Within r2SCAN, MgTi4Co5(0001) (R-3m) is found to have a surface energy of 2.13 J/m². Within r²SCAN+rVV10, Ge3Te4(0001) (R-3m) is found to have a surface energy of 0.19 J/m². The (103) surface of RbLa2Ti2NbO10 (P4mm) was studied in r2SCAN, where its surface energy equals 1.01 J/m². Within r2SCAN, the (101) surface of SrZnCl4 (I41/a) is found to have a surface energy of 0.27 J/m².